First-principles data

Formula & Symmetry & Case & Theory & Remark & Result \\
\hline
NW & Pm$\bar{3}$m & V dissolved, chemical potentials bounded by the elemental phases or spontaneous vacancy formation, competing compounds not considered & RPBE on r²SCAN geometries & not checked against measurements; this route is in doubt & equilibrium interstitial diffusion activation energy Q in the W-rich limit, measured from its lowest-energy site 6.25 eV; equilibrium interstitial diffusion activation energy Q in the N-rich limit, measured from its lowest-energy site 6.25 eV \\
WC & P-6m2 & dissolved Fe, rich limits set by the pure elements or spontaneous vacancies, ignoring other compounds & RPBE on r²SCAN geometries & not checked against measurements & equilibrium interstitial diffusion activation energy Q in the W-rich limit, measured from its lowest-energy site 6.81 eV; equilibrium interstitial diffusion activation energy Q in the C-rich limit, measured from its lowest-energy site 7.22 eV \\
Ta & P4$_{2}$/mnm & Zn dissolved & RPBE on r²SCAN geometries & the same calculation in r2SCAN missed its lab check & equilibrium E$_{a}$ for interstitial diffusion, from the ground-state site 3.56 eV \\
Ni$_{2}$Si & Pnma & Sb dissolved, chemical potentials bounded by the elemental phases or spontaneous vacancy formation, competing compounds not considered & r2SCAN & not checked against measurements; this route is in doubt & equilibrium interstitial diffusion activation energy Q in the Ni-rich limit, measured from its lowest-energy site 7.10 eV; equilibrium interstitial diffusion activation energy Q in the Si-rich limit, measured from its lowest-energy site 5.52 eV \\
Ni3Si & Pm-3m & dissolved Sn, rich limits set by the pure elements or spontaneous vacancies, ignoring other compounds & PBEsol on r²SCAN geometries & not checked against measurements; a lower, disordered structure isn't counted; this route is in doubt & equilibrium interstitial diffusion activation energy Q in the Ni-rich limit, measured from its lowest-energy site 7.39 eV; equilibrium interstitial diffusion activation energy Q in the Si-rich limit, measured from its lowest-energy site 5.79 eV \\
NiSi$_{2}$ & Fm$\bar{3}$m & Mn dissolved, chemical potentials bounded by the elemental phases or spontaneous vacancy formation, competing compounds not considered & optB86b-vdW on r²SCAN geometries & not checked against measurements & equilibrium interstitial diffusion activation energy Q in the Ni-rich limit, measured from its lowest-energy site 4.29 eV; equilibrium interstitial diffusion activation energy Q in the Si-rich limit, measured from its lowest-energy site 5.10 eV \\
NNb & P$\bar{6}$m2 & Os dissolved, chemical potentials bounded by the elemental phases or spontaneous vacancy formation, competing compounds not considered & PBEsol on r²SCAN geometries & not checked against measurements & equilibrium interstitial diffusion activation energy Q in the Nb-rich limit, measured from its lowest-energy site 8.76 eV; equilibrium interstitial diffusion activation energy Q in the N-rich limit, measured from its lowest-energy site 11.42 eV \\
NTa & P$\bar{6}$2m & W dissolved, chemical potentials bounded by the elemental phases or spontaneous vacancy formation, competing compounds not considered & PBEsol on r²SCAN geometries & not checked against measurements; may not be converged with the cell's size; this route is in doubt & equilibrium interstitial diffusion activation energy Q in the Ta-rich limit, measured from its lowest-energy site 10.49 eV; equilibrium interstitial diffusion activation energy Q in the N-rich limit, measured from its lowest-energy site 13.17 eV \\
HfN & Fm$\bar{3}$m & Rh dissolved, chemical potentials bounded by the elemental phases or spontaneous vacancy formation, competing compounds not considered & optB86b-vdW on r²SCAN geometries & not checked against measurements & equilibrium interstitial diffusion activation energy Q in the Hf-rich limit, measured from its lowest-energy site 6.37 eV; equilibrium interstitial diffusion activation energy Q in the N-rich limit, measured from its lowest-energy site 7.19 eV \\
RuSi & Pm$\bar{3}$m & Ta dissolved, chemical potentials bounded by the elemental phases or spontaneous vacancy formation, competing compounds not considered & PBEsol on r²SCAN geometries & not checked against measurements; this route is in doubt & equilibrium interstitial diffusion activation energy Q in the Ru-rich limit, measured from its lowest-energy site 9.46 eV; equilibrium interstitial diffusion activation energy Q in the Si-rich limit, measured from its lowest-energy site 9.28 eV \\
NbSi$_{2}$ & P6$_{2}$22 & Au dissolved, chemical potentials bounded by the elemental phases or spontaneous vacancy formation, competing compounds not considered & optB86b-vdW on r²SCAN geometries & not checked against measurements & equilibrium interstitial diffusion activation energy Q in the Nb-rich limit, measured from its lowest-energy site 4.21 eV; equilibrium interstitial diffusion activation energy Q in the Si-rich limit, measured from its lowest-energy site 3.41 eV \\
N$_{5}$Ta$_{4}$ & I4/m & K dissolved, chemical potentials bounded by the elemental phases or spontaneous vacancy formation, competing compounds not considered & r2SCAN & not checked against measurements & equilibrium interstitial diffusion activation energy Q in the Ta-rich limit, measured from its lowest-energy site 5.33 eV; equilibrium interstitial diffusion activation energy Q in the N-rich limit, measured from its lowest-energy site 6.37 eV \\
Nb & Im$\bar{3}$m & Ag dissolved & optB86b-vdW on r²SCAN geometries & the same calculation in r2SCAN missed its lab check & equilibrium E$_{a}$ for interstitial diffusion, from the ground-state site 4.06 eV \\
NTi & Fm$\bar{3}$m & Sb dissolved, chemical potentials bounded by the elemental phases or spontaneous vacancy formation, competing compounds not considered & optB86b-vdW on r²SCAN geometries & not checked against measurements & equilibrium interstitial diffusion activation energy Q in the Ti-rich limit, measured from its lowest-energy site 9.56 eV; equilibrium interstitial diffusion activation energy Q in the N-rich limit, measured from its lowest-energy site 12.07 eV \\
NiSi & Pnma & Os dissolved, chemical potentials bounded by the elemental phases or spontaneous vacancy formation, competing compounds not considered & RPBE on r²SCAN geometries & not checked against measurements & equilibrium interstitial diffusion activation energy Q in the Ni-rich limit, measured from its lowest-energy site 3.63 eV; equilibrium interstitial diffusion activation energy Q in the Si-rich limit, measured from its lowest-energy site 4.56 eV \\
B$_{2}$Hf & P6/mmm & Mn dissolved, chemical potentials bounded by the elemental phases or spontaneous vacancy formation, competing compounds not considered & RPBE on r²SCAN geometries & not checked against measurements; may not be converged with the cell's size; this route is in doubt & equilibrium interstitial diffusion activation energy Q in the Hf-rich limit, measured from its lowest-energy site 7.00 eV; equilibrium interstitial diffusion activation energy Q in the B-rich limit, measured from its lowest-energy site 9.93 eV \\
NNb$_{2}$ & P$\bar{3}$1m & Ir dissolved, chemical potentials bounded by the elemental phases or spontaneous vacancy formation, competing compounds not considered & optB86b-vdW on r²SCAN geometries & not checked against measurements; a lower, disordered structure isn't counted; this route is in doubt & equilibrium interstitial diffusion activation energy Q in the Nb-rich limit, measured from its lowest-energy site 3.80 eV; equilibrium interstitial diffusion activation energy Q in the N-rich limit, measured from its lowest-energy site 5.37 eV \\
SiTi & Pnma & Ge dissolved, chemical potentials bounded by the elemental phases or spontaneous vacancy formation, competing compounds not considered & PBEsol on r²SCAN geometries & not checked against measurements & equilibrium interstitial diffusion activation energy Q in the Ti-rich limit, measured from its lowest-energy site 7.26 eV; equilibrium interstitial diffusion activation energy Q in the Si-rich limit, measured from its lowest-energy site 5.55 eV \\
NV & P$\bar{6}$m2 & Os dissolved, chemical potentials bounded by the elemental phases or spontaneous vacancy formation, competing compounds not considered & RPBE on r²SCAN geometries & not checked against measurements & equilibrium interstitial diffusion activation energy Q in the V-rich limit, measured from its lowest-energy site 10.05 eV; equilibrium interstitial diffusion activation energy Q in the N-rich limit, measured from its lowest-energy site 12.00 eV \\
CW$_{2}$ & P$\bar{3}$1m & Ga dissolved, chemical potentials bounded by the elemental phases or spontaneous vacancy formation, competing compounds not considered & RPBE on r²SCAN geometries & not checked against measurements & equilibrium interstitial diffusion activation energy Q in the W-rich limit, measured from its lowest-energy site 4.33 eV; equilibrium interstitial diffusion activation energy Q in the C-rich limit, measured from its lowest-energy site 4.38 eV \\
Pd$_{2}$Si & P$\bar{6}$2m & Au dissolved, chemical potentials bounded by the elemental phases or spontaneous vacancy formation, competing compounds not considered & PBEsol on r²SCAN geometries & not checked against measurements; this route is in doubt & equilibrium interstitial diffusion activation energy Q in the Pd-rich limit, measured from its lowest-energy site 4.51 eV; equilibrium interstitial diffusion activation energy Q in the Si-rich limit, measured from its lowest-energy site 4.75 eV \\
IrSi & Pnma & dissolved Mo, rich limits set by the pure elements or spontaneous vacancies, ignoring other compounds & r2SCAN & not checked against measurements & equilibrium interstitial diffusion activation energy Q in the Ir-rich limit, measured from its lowest-energy site 3.62 eV; equilibrium interstitial diffusion activation energy Q in the Si-rich limit, measured from its lowest-energy site 4.70 eV \\
Si$_{2}$Ti & Cmcm & Pt dissolved, chemical potentials bounded by the elemental phases or spontaneous vacancy formation, competing compounds not considered & RPBE on r²SCAN geometries & not checked against measurements & equilibrium interstitial diffusion activation energy Q in the Ti-rich limit, measured from its lowest-energy site 5.25 eV; equilibrium interstitial diffusion activation energy Q in the Si-rich limit, measured from its lowest-energy site 4.56 eV \\
NV$_{2}$ & P$\bar{3}$1m & Sb dissolved, chemical potentials bounded by the elemental phases or spontaneous vacancy formation, competing compounds not considered & optB86b-vdW on r²SCAN geometries & not checked against measurements & equilibrium interstitial diffusion activation energy Q in the V-rich limit, measured from its lowest-energy site 4.45 eV; equilibrium interstitial diffusion activation energy Q in the N-rich limit, measured from its lowest-energy site 6.10 eV \\